Q: What does r2SCAN ΔSCF on r2SCAN+rVV10 geometries give for a C atom (in CH4Si; bonded to 3 H and Si) of the adsorbed product of the step O-H* + O-SiH2Me* → (O)2SiHMe* + H2 (earlier: SiH3Me binds at O-H and loses H as H2) on amorphous SiO2 with 4.1 OH per nm² (coverage 0.69 per nm²) (remark: its lab check passed, but had no case like this; one small patch, and a learned potential made the glass; the surface is metastable, as it has a lower form; the product may have lower forms)?
A: The C 1s BE (vs. E_vac of the adsorbate-free surface, one-point calibration to experiment) is 290.33 eV.

Task: estimate the HSE06 ΔSCF on r2SCAN+rVV10 geometries result for a C atom (in a molecule with no bond to the surface; bonded to 3 H and N; one of 4 alike) of intact adsorbed W(NtBu)2(NMe2)2 on β-Si₃N₄ (0001) with surface densities of 6.0 nm⁻² for NH₂ and 6.0 nm⁻² for NH (surface concentration Γ = 0.67 nm⁻²) (remark: its lab check passed, but had no case like this).
Answer: C 1s BE (vs. E_vac of the adsorbate-free surface, one-point calibration to experiment) 289.98 eV